First-principles data

FePdS2 in P-6m2 (at 8 GPa) was studied in HSE06 hybrid DFT (remark: doubtful), where its net magnetic moment μ equals 0.7 μ_B/atom.
Rh$_5$Co in P$\bar{3}$m1, no. 164 (biaxially strained by +1% in the (0001) plane, cell otherwise fixed) was studied in rVV10, where its net magnetic moment μ equals 0.4 μ_B/atom.